Simulation summary

TbMn4Al8 in I4/mmm was studied in GGA-PBE, where its lattice constant a equals 8.842 Å and its unit-cell edge length c equals 5.032 Å.
Within r²SCAN, TiZr2N3 in P-3m1 (remark: doubtful: it includes the strain energy of another functional's geometry) is found to have an enthalpy of formation of -1.92 eV per atom.